Calculated properties

Q: What does GGA-PBE give for rhombohedral Li6 Mo1 O6 (R-3, #148) (remark: doubtful)?
A: The electron effective mass m* is 1.39 m₀.

Task: estimate the GGA-PBE result for monoclinic Mg2 O4 S1 (P2/c, #13).
Answer: mean bond length between the Mg site and its 4 nearest neighbours 2.335 Å

Q: What does RPBE+SOC give for an ultrathin sheet of S1 Se3 V1 W1 (remark: doubtful)?
A: The workfunction is 5.14 eV.

Q: What does GGA-PBEsol give for rhombohedral Al1 Ga1 O3 (R3c, #161) (-2% biaxial strain in the (11-20) plane)?
A: The energy difference ΔE with respect to the unstrained lattice is 10.73 meV atom⁻¹ and the mean in-plane stress (negative in compression) is -9.357 GPa.